Calculated properties

At the r²SCAN on r²SCAN+rVV10 geometries level, a free-standing (001) film of 6 cation layers cut from polar orthorhombic (Pca21) HfO2 (polar axis c, 1×2 cell, with 2 × (OH⁻ added on the positive face and H⁺ added on the negative face), doped with 1 Be for Hf and 1 O vacancy per 52 Å² cell, dopants in the outermost cation layer at the polarization's negative face) (remark: the same calculation in r2SCAN+rVV10 missed its lab check; includes a lasting rearrangement of the host; includes a rearrangement of a face with the dopants in the middle) shows a segregation energy per Be atom from the film center, negative if favored of -1.268 eV per Be.